Calculated properties

Ta$_2$Mo$_5$ [No. 166] by MACE-MPA-0 (machine-learned potential) → elastic constant C44 139.8 GPa, Poisson's ratio (Hill average) 0.338, longitudinal speed of sound in a polycrystal 6.099 km/s, transverse speed of sound in a polycrystal 3.015 km/s, elastic Debye temperature 397.3 K